Formula  Symmetry  System  Method  Remark  Result
silver indium tungsten oxide  P2/c, No. 13  Tm-for-Ag substitution  DFT-HSE06  further charges may be stable; 4f levels left out  double donor level (2+/+) above E<sub>v</sub> 2.56 eV; double donor level (2+/+) below E<sub>c</sub> 0.96 eV
Sr2P2S6  P21/c  Br on S's site, site 4e at 0.36 0.5 0.26  DFT-HSE06  further charges may be stable  transition level (+/−) above E<sub>v</sub> 2.15 eV; transition level (+/−) below E<sub>c</sub> 2.12 eV